Simulation summary

crystal, space group, theory, electron band mass [m_0]
AsCaLi, P4/nmm, r²SCAN, 0.24
Mg3Zn3S2Se2Te2, C2, optB88-vdW, 0.15